When an O atom (bonded to 2 Ga and 1 Zn; 2.19 Å from the defect) at interstitial H (charge -1; as a hydroxyl; nearest metals Ga at 2.4 Å, Ga at 2.5 Å, Zn at 2.8 Å, Ga at 2.9 Å and Ga at 3.1 Å) in amorphous InGaZnO4 is calculated with LAK on r²SCAN geometries (remark: such values missed their lab check; a learned potential made the glass; metals trap two of the electrons, and in HSE06 such forms are almost never as stable as charge +1), the quadrupole coupling C_Q of ¹⁷O is 5.17 MHz.